ScPtCu (I4mm) | BEEF-vdW | computed energy band gap: 0.0 eV